Simulation summary

* F5H3Mg4 (Imm2): DFT-PBEsol avg. distance from H to its 3 NNs 1.955 Å